Computed values

[DFT (r2SCAN)] cubic Fe4ScZr (space group F-43m): unscreened Drude plasma energy = 3.14 eV, first (lowest) plasmon energy = 9.21 eV, −ε′/ε″ (633 nm) = 0.12, total solar absorptance of an opaque surface = 41 %, visible transmittance T_vis at a film thickness of 10 nm = 20 %, mean imaginary part of the interband dielectric function from 800 to 2500 nm = 42
[DFT (r2SCAN)] rhombohedral CaNpP2 (space group R-3m): unscreened Drude plasma energy = 2.20 eV, minimum unscreened plasma energy over polarizations = 0.16 eV, first (lowest) plasmon energy = 16.33 eV, total solar absorptance of an opaque surface = 65 %, visible transmittance T_vis at a film thickness of 10 nm = 42 %, energy width ΔE of the hyperbolic window = 0.29 eV
[DFT (r2SCAN)] tetragonal Al3CuY2Zn4 (space group P-4m2): unscreened Drude plasma energy = 5.23 eV, minimum unscreened plasma energy over polarizations = 5.02 eV, first (lowest) plasmon energy = 13.52 eV, −ε′/ε″ (633 nm) = 0.01, total solar absorptance of an opaque surface = 39 %, visible transmittance T_vis at a film thickness of 10 nm = 27 %
[DFT (r2SCAN)] orthorhombic CuHf2Zn (space group Amm2): unscreened Drude plasma energy = 4.14 eV, minimum unscreened plasma energy over polarizations = 3.12 eV, first (lowest) plasmon energy = 15.42 eV, −ε′/ε″ (633 nm) = 0.27, total solar absorptance of an opaque surface = 43 %, visible transmittance T_vis at a film thickness of 10 nm = 34 %
[DFT (r2SCAN)] monoclinic NiSi2Sr2 (space group C2/m): unscreened Drude plasma energy = 3.31 eV, minimum unscreened plasma energy over polarizations = 1.73 eV, first (lowest) plasmon energy = 12.77 eV, total solar absorptance of an opaque surface = 53 %, visible transmittance T_vis at a film thickness of 10 nm = 42 %, energy width ΔE of the hyperbolic window = 0.00 eV
[DFT (r2SCAN)] tetragonal CoFe8 (space group I4/mmm): unscreened Drude plasma energy = 6.19 eV, minimum unscreened plasma energy over polarizations = 6.06 eV, first (lowest) plasmon energy = 7.02 eV, −ε′/ε″ (633 nm) = 0.05, total solar absorptance of an opaque surface = 39 %, visible transmittance T_vis at a film thickness of 10 nm = 24 %
[DFT (r2SCAN)] orthorhombic Ga3NbRu4 (space group Pmmm): unscreened Drude plasma energy = 4.41 eV, minimum unscreened plasma energy over polarizations = 3.53 eV, first (lowest) plasmon energy = 21.79 eV, total solar absorptance of an opaque surface = 48 %, visible transmittance T_vis at a film thickness of 10 nm = 19 %, energy width ΔE of the hyperbolic window = 0.00 eV
[DFT (r2SCAN)] rhombohedral CCr2Rh (space group R3m): unscreened Drude plasma energy = 3.47 eV, first (lowest) plasmon energy = 11.56 eV, −ε′/ε″ (633 nm) = 0.31, total solar absorptance of an opaque surface = 32 %, visible transmittance T_vis at a film thickness of 10 nm = 14 %, mean imaginary part of the interband dielectric function from 800 to 2500 nm = 69